GGA-PBEsol predicts that the (100) surface of CoNi2 [C2/m] (18.0 Å film) has a surface energy σ of 2.49 J m⁻². r²SCAN gives Zn at the B position (site 1 of 4) in AlGaB4N6 [#6] (substituted fraction x = 1/8) an a of 4.897 Å, a lattice constant b of 2.832 Å, a c-axis length of 6.899 Å, an avg. dopant–NN distance (4 neighbors) of 1.902 Å and a relative change in mean atomic volume of 5.976 %.